## calcite-type GaBO₃ (R3̄c)
hybrid DFT (HSE06) results
computed smallest direct band-gap energy Eg,dir: 6.36 eV